AlBN2 (P-4m2, #115), under +1.5% shear between [001] and [100]
functional: HSE06@PBE
computed lowest direct band-gap energy E_dir: 4.513 eV

rutile HfO2 (P42/mnm)
functional: mBJ
computed lowest direct band-gap energy E_dir: 5.686 eV
expt.: HfO2 (phase not stated): smallest direct gap = 5.9 eV

HgMgSe2 (P-4m2, #115), keeping the MgCdSe2 lattice
functional: HSE06@PBE
computed lowest direct band-gap energy E_dir: 1.507 eV

zinc-blende ZnSe (F-43m), -2.4% uniaxial strain along [001], other dimensions held
functional: HSE06@PBE
computed lowest direct band-gap energy E_dir: 2.448 eV
expt.: unstrained ZnSe (zincblende, F-43m): band gap = 2.82 eV (direct)

zinc-blende InP (F-43m, #216), -1% [111] uniaxial strain
functional: hybrid DFT (HSE06)
computed lowest direct band-gap energy E_dir: 1.296 eV
expt.: unstrained InP (F-43m): band gap = 1.35 eV (300 K)

SnHfO4 (I4_1/amd, #141)
functional: hybrid DFT (HSE06)
computed lowest direct band-gap energy E_dir: 4.182 eV

antiperovskite Ca3NSb, -1% isotropic strain within the (111) plane
functional: PBE0@PBE
computed lowest direct band-gap energy E_dir: 1.934 eV

InBPSb (P3m1, #156)
functional: rSCAN
computed lowest direct band-gap energy E_dir: 0.715 eV